formula & space group & system & functional & remark & work function Φ [eV] \\
\hline
tetragonal Fe3Al4 & I4/mmm, tetragonal & (100) face, 5.9 Å thick film & HISS & doubtful: the cells may be in different spin or electronic states, so their differences needn't come from the stated change & 4.1 \\
orthorhombic Zr3Fe & Cmcm, orthorhombic & (100) face, 6.5 Å thick film & r2SCAN+rVV10 & doubtful: the cells may be in different spin or electronic states, so their differences needn't come from the stated change & 3.4 \\
rhombohedral Mo3N2 & R-3m, rhombohedral & (10-11) face, 4.9 Å thick film & PBEsol & - & 4.6 \\
Ta8Zn & - & (110) thin film, thickness ≈ 14 Å, Nb substituted for the outermost Ta & HSE06 & - & 4.8 \\
NbS2 & - & two-dimensional crystal & GAM & - & 5.4 \\
MnSnSe4 & - & two-dimensional crystal & r²SCAN & - & 5.9 \\
tetragonal Ni4Cu3Zn & I4/mmm, tetragonal & (100) face, 7.9 Å thick film & r2SCAN+rVV10 & doubtful: the cells may be in different spin or electronic states, so their differences needn't come from the stated change & 5.0 \\
tetragonal Pd8Al & I4/mmm, tetragonal & (001) face, 7.7 Å thick film & SG4 & - & 4.9 \\